Calculated properties

## Cu3O4 in P2_1/c
r2SCAN+U results
shear modulus: 54 GPa
Young's modulus: 137 GPa